First-principles data

MACE-MPA-0 (machine-learned potential) gives Ni10Pd2Pt2CoMn [#139] a VRH shear modulus G of 85.13 GPa, a Young's modulus (Voigt–Reuss–Hill average) of 223.5 GPa, a highest Γ-point phonon frequency of the simulation cell of 245.2 cm-1, an alloy formation enthalpy from the P4/mmm parent compounds CoPtPdNi5 and MnPtPdNi5 of -4.178 meV atom⁻¹, a Poisson's ratio (Hill) of 0.313 and a polycrystalline P-wave velocity of 5.343 km s⁻¹.

MACE-MPA-0 (machine-learned potential) predicts that Ni2PdCo3 [#156] has a VRH shear modulus G of 97.94 GPa, a Young's modulus (Voigt–Reuss–Hill average) of 252.0 GPa, an elastic stiffness constant C11 of 344.7 GPa, an elastic stiffness constant C12 of 141.2 GPa, an elastic stiffness constant C13 of 105.7 GPa and an elastic stiffness constant C33 of 373.5 GPa.

PET-MAD-S 1.6 (machine-learned potential) gives Ga3Cs2 [#139] a VRH shear modulus G of 18.48 GPa, a Young's modulus (Voigt–Reuss–Hill average) of 43.85 GPa, an elastic stiffness constant C11 of 60.41 GPa, an elastic stiffness constant C12 of 4.65 GPa, an elastic stiffness constant C13 of 11.75 GPa and an elastic stiffness constant C33 of 35.82 GPa.

DFT-r2SCAN predicts that chalcopyrite AlAgSe2 has a VRH shear modulus G of 17.70 GPa, a Young's modulus (Voigt–Reuss–Hill average) of 48.31 GPa, an elastic stiffness constant C11 of 78.90 GPa, an elastic stiffness constant C12 of 51.40 GPa, an elastic stiffness constant C13 of 51.96 GPa and an elastic stiffness constant C33 of 69.89 GPa.

DFT-PBEsol predicts that Zr3GeO8 [#215] has a VRH shear modulus G of 96.44 GPa, a Young's modulus (Voigt–Reuss–Hill average) of 254.3 GPa, a highest Γ-point phonon frequency of the simulation cell of 727.5 cm-1, a Poisson's ratio (Hill) of 0.318, a polycrystalline P-wave velocity of 7.684 km s⁻¹ and a shear sound speed (polycrystalline) of 3.967 km s⁻¹.

PET-OMat-S (machine-learned potential) predicts that MoNiAu2 [P4mm] has a VRH shear modulus G of 39.54 GPa, a Young's modulus (Voigt–Reuss–Hill average) of 109.9 GPa, an elastic stiffness constant C11 of 266.4 GPa, an elastic stiffness constant C12 of 115.2 GPa, an elastic stiffness constant C13 of 137.8 GPa and an elastic stiffness constant C33 of 189.1 GPa.

DFT-r2SCAN predicts that Ag3K3Sb2 [#166] has a VRH shear modulus G of 10.76 GPa, a Young's modulus (Voigt–Reuss–Hill average) of 27.71 GPa, an elastic stiffness constant C11 of 38.59 GPa, an elastic stiffness constant C12 of 12.67 GPa, an elastic stiffness constant C13 of 13.38 GPa and an elastic stiffness constant C33 of 39.78 GPa.

MACE-MPA-0 (machine-learned potential) predicts that TiTa2HfSi2 [#26] has a VRH shear modulus G of 93.89 GPa, a Young's modulus (Voigt–Reuss–Hill average) of 240.0 GPa, a highest Γ-point phonon frequency of the simulation cell of 330.5 cm-1, an alloy formation enthalpy from the P4/mbm parent compounds TaTiSi and HfTaSi of 9.300 meV atom⁻¹, a Poisson's ratio (Hill) of 0.278 and a polycrystalline P-wave velocity of 5.334 km s⁻¹.

MACE-MPA-0 (machine-learned potential) predicts that Ti3Se [#63] has a VRH shear modulus G of 51.89 GPa, a Young's modulus (Voigt–Reuss–Hill average) of 138.4 GPa, a Poisson's ratio (Hill) of 0.334, a polycrystalline P-wave velocity of 6.083 km s⁻¹, a shear sound speed (polycrystalline) of 3.036 km s⁻¹ and an elastic Debye temperature θD of 399.1 K.

PET-OMat-S (machine-learned potential) predicts that GaInCo6Sc4 [#164] has a VRH shear modulus G of 32.39 GPa, a Young's modulus (Voigt–Reuss–Hill average) of 88.98 GPa, a highest Γ-point phonon frequency of the simulation cell of 287.5 cm-1, an alloy formation enthalpy from the P63/mmc parent compounds Sc2Co3Ga and Sc2Co3In of 6.693 meV atom⁻¹, a Poisson's ratio (Hill) of 0.373 and a polycrystalline P-wave velocity of 4.912 km s⁻¹.

PET-OMat-S (machine-learned potential) predicts that Co2Fe7Zr2Hf [#5] has a VRH shear modulus G of 59.15 GPa, a Young's modulus (Voigt–Reuss–Hill average) of 150.9 GPa, a highest Γ-point phonon frequency of the simulation cell of 339.4 cm-1, an alloy formation enthalpy from the R-3m parent compounds HfZr2Co9 and HfZr2Fe9 of -2.759 meV atom⁻¹, a Poisson's ratio (Hill) of 0.275 and a polycrystalline P-wave velocity of 4.653 km s⁻¹.

PET-OMat-S (machine-learned potential) predicts that ordered Ta0.25Nb0.75Pt2 [#71] has a VRH shear modulus G of 69.12 GPa, a Young's modulus (Voigt–Reuss–Hill average) of 188.5 GPa, a highest Γ-point phonon frequency of the simulation cell of 197.5 cm-1, a Poisson's ratio (Hill) of 0.363, a polycrystalline P-wave velocity of 4.363 km s⁻¹ and a shear sound speed (polycrystalline) of 2.021 km s⁻¹.

MACE-MPA-0 (machine-learned potential) predicts that Ru4TiSi2Ge [#47] has a VRH shear modulus G of 123.3 GPa, a Young's modulus (Voigt–Reuss–Hill average) of 321.6 GPa, a highest Γ-point phonon frequency of the simulation cell of 341.3 cm-1, an alloy formation enthalpy from the Pmmm parent compounds TiRu4Si3 and TiRu4Ge3 of 4.391 meV atom⁻¹, a Poisson's ratio (Hill) of 0.304 and a polycrystalline P-wave velocity of 6.941 km s⁻¹.

PET-MAD-S 1.6 (machine-learned potential) predicts that Ru3OsTa4 [#5] has a VRH shear modulus G of 94.46 GPa, a Young's modulus (Voigt–Reuss–Hill average) of 246.5 GPa, a highest Γ-point phonon frequency of the simulation cell of 209.6 cm-1, an alloy formation enthalpy from the Imma parent compounds TaRu and TaOs of -5.574 meV atom⁻¹, a Poisson's ratio (Hill) of 0.305 and a polycrystalline P-wave velocity of 4.603 km s⁻¹.

MACE-MPA-0 (machine-learned potential) gives Ni2Cu2Fe2Pd [#2] a VRH shear modulus G of 61.40 GPa, a Young's modulus (Voigt–Reuss–Hill average) of 163.3 GPa, a highest Γ-point phonon frequency of the simulation cell of 224.4 cm-1, an alloy formation enthalpy from the P-1 parent compounds PdCu4Ni2 and PdFe4Ni2 of 4.980 meV atom⁻¹, a Poisson's ratio (Hill) of 0.330 and a polycrystalline P-wave velocity of 5.215 km s⁻¹.

PET-OMat-S (machine-learned potential) gives Al4Ir2Cu [#123] a VRH shear modulus G of 62.73 GPa, a Young's modulus (Voigt–Reuss–Hill average) of 164.2 GPa, an elastic stiffness constant C11 of 231.8 GPa, an elastic stiffness constant C12 of 97.13 GPa, an elastic stiffness constant C13 of 122.2 GPa and an elastic stiffness constant C33 of 156.8 GPa.

SevenNet-0 (machine-learned potential) gives MoPtNi2 [I-4m2] (remark: doubtful: it relaxed to a cell whose proportions differ from the given one's by over 8%) a VRH shear modulus G of 40.92 GPa, a Young's modulus (Voigt–Reuss–Hill average) of 115.3 GPa, an elastic stiffness constant C11 of 235.8 GPa, an elastic stiffness constant C12 of 191.2 GPa, an elastic stiffness constant C13 of 200.7 GPa and an elastic stiffness constant C33 of 258.2 GPa.

MACE-MPA-0 (machine-learned potential) gives Ir2CoZn [R3m] a VRH shear modulus G of 105.0 GPa, a Young's modulus (Voigt–Reuss–Hill average) of 276.4 GPa, an elastic stiffness constant C11 of 437.0 GPa, an elastic stiffness constant C12 of 185.4 GPa, an elastic stiffness constant C13 of 157.9 GPa and an elastic stiffness constant C33 of 386.4 GPa.

PET-OMat-S (machine-learned potential) gives Cd2Mg2AsSe2I [#1] a VRH shear modulus G of 13.65 GPa, a Young's modulus (Voigt–Reuss–Hill average) of 36.23 GPa, a highest Γ-point phonon frequency of the simulation cell of 294.1 cm-1, an alloy formation enthalpy from the I-4 parent compounds Cd4AsSe2I and Mg4AsSe2I of -8.195 meV atom⁻¹, a Poisson's ratio (Hill) of 0.327 and a polycrystalline P-wave velocity of 3.534 km s⁻¹.

MEAM (force field) predicts that μ-Fe6Nb7 has a VRH shear modulus G of 48.70 GPa, a Young's modulus (Voigt–Reuss–Hill average) of 134.2 GPa, an elastic stiffness constant C11 of 241.4 GPa, an elastic stiffness constant C12 of 150.1 GPa, an elastic stiffness constant C13 of 153.3 GPa and an elastic stiffness constant C33 of 252.4 GPa.

PET-MAD-S 1.6+D3(BJ) (machine-learned potential) gives Zn2Be2Te3Se [#6] a VRH shear modulus G of 32.85 GPa, a Young's modulus (Voigt–Reuss–Hill average) of 82.42 GPa, a highest Γ-point phonon frequency of the simulation cell of 481.1 cm-1, an alloy formation enthalpy from the Pmc21 parent compounds BeZnTe2 and BeZnSe2 of 30.97 meV atom⁻¹, a Poisson's ratio (Hill) of 0.254 and a polycrystalline P-wave velocity of 4.312 km s⁻¹.

PET-OMat-S (machine-learned potential) gives Al6Rh4CoPt [#38] a VRH shear modulus G of 70.04 GPa, a Young's modulus (Voigt–Reuss–Hill average) of 186.5 GPa, a highest Γ-point phonon frequency of the simulation cell of 377.5 cm-1, an alloy formation enthalpy from the Cmmm parent compounds PtCo5Al6 and PtRh5Al6 of 7.536 meV atom⁻¹, a Poisson's ratio (Hill) of 0.331 and a polycrystalline P-wave velocity of 5.706 km s⁻¹.

PET-MAD-S 1.6 (machine-learned potential) gives SnZn3RhLa3Ge [#174] a VRH shear modulus G of 32.66 GPa, a Young's modulus (Voigt–Reuss–Hill average) of 82.30 GPa, a highest Γ-point phonon frequency of the simulation cell of 165.9 cm-1, an alloy formation enthalpy from the P-62m parent compounds La3RhZn3Sn2 and La3RhZn3Ge2 of 9.336 meV atom⁻¹, a Poisson's ratio (Hill) of 0.260 and a polycrystalline P-wave velocity of 3.714 km s⁻¹.

PET-OMat-S (machine-learned potential) predicts that TiTa2Nb2 [C2/m] has a VRH shear modulus G of 30.59 GPa, a Young's modulus (Voigt–Reuss–Hill average) of 86.28 GPa, a Poisson's ratio (Hill) of 0.410, a polycrystalline P-wave velocity of 4.283 km s⁻¹, a shear sound speed (polycrystalline) of 1.672 km s⁻¹ and an elastic Debye temperature θD of 215.0 K.

SevenNet-l3i5 (machine-learned potential) predicts that MoNbC2 [#189] has a VRH shear modulus G of 158.4 GPa, a Young's modulus (Voigt–Reuss–Hill average) of 398.2 GPa, a highest Γ-point phonon frequency of the simulation cell of 677.6 cm-1, an alloy formation enthalpy from the P-6m2 parent compounds MoC and NbC of 19.00 meV atom⁻¹, a Poisson's ratio (Hill) of 0.257 and a polycrystalline P-wave velocity of 7.766 km s⁻¹.

MACE-MPA-0 (machine-learned potential) gives La4HfTi2O12 [R-3] a VRH shear modulus G of 59.05 GPa, a Young's modulus (Voigt–Reuss–Hill average) of 157.2 GPa, an elastic stiffness constant C11 of 277.6 GPa, an elastic stiffness constant C12 of 125.2 GPa, an elastic stiffness constant C13 of 100.9 GPa and an elastic stiffness constant C33 of 207.7 GPa.

SevenNet-l3i5+D3(BJ) (machine-learned potential) predicts that CoAgCs2I4Cl2 [#12] has a VRH shear modulus G of 6.04 GPa, a Young's modulus (Voigt–Reuss–Hill average) of 15.85 GPa, a highest Γ-point phonon frequency of the simulation cell of 200.1 cm-1, an alloy formation enthalpy from the P-3m1 parent compounds Cs2AgCoCl6 and Cs2AgCoI6 of 5.157 meV atom⁻¹, a Poisson's ratio (Hill) of 0.313 and a polycrystalline P-wave velocity of 2.135 km s⁻¹.

PET-OMAD-S (machine-learned potential) gives PdRuSb [#216] a VRH shear modulus G of 53.31 GPa, a Young's modulus (Voigt–Reuss–Hill average) of 144.1 GPa, an elastic stiffness constant C11 of 236.7 GPa, an elastic stiffness constant C12 of 123.8 GPa, an elastic stiffness constant C44 of 51.29 GPa and a Poisson's ratio (Hill) of 0.351.

MACE-MPA-0 (machine-learned potential) predicts that Ni7Ca3Si2 [#166] has a VRH shear modulus G of 42.26 GPa, a Young's modulus (Voigt–Reuss–Hill average) of 109.3 GPa, an elastic stiffness constant C11 of 139.1 GPa, an elastic stiffness constant C12 of 54.40 GPa, an elastic stiffness constant C13 of 60.39 GPa and an elastic stiffness constant C33 of 170.2 GPa.

PET-OMat-S (machine-learned potential) gives Y4BSeS2 [Cmmm] a VRH shear modulus G of 56.06 GPa, a Young's modulus (Voigt–Reuss–Hill average) of 136.6 GPa, a highest Γ-point phonon frequency of the simulation cell of 437.1 cm-1, an alloy formation enthalpy from the Cmmm parent compounds Y4BSe3 and Y4BS3 of -20.26 meV atom⁻¹, a Poisson's ratio (Hill) of 0.218 and a polycrystalline P-wave velocity of 5.632 km s⁻¹.

MACE-MPA-0 (machine-learned potential) gives Al2Cu4TiSc [#141] a VRH shear modulus G of 61.30 GPa, a Young's modulus (Voigt–Reuss–Hill average) of 157.4 GPa, an elastic stiffness constant C11 of 169.9 GPa, an elastic stiffness constant C12 of 93.99 GPa, an elastic stiffness constant C13 of 100.4 GPa and an elastic stiffness constant C33 of 161.8 GPa.

EAM (force field) predicts that Ni4TaZr [#216] has a VRH shear modulus G of 67.76 GPa, a Young's modulus (Voigt–Reuss–Hill average) of 177.7 GPa, an elastic stiffness constant C11 of 228.2 GPa, an elastic stiffness constant C12 of 121.7 GPa, an elastic stiffness constant C44 of 79.61 GPa and a highest Γ-point phonon frequency of the simulation cell of 397.2 cm-1.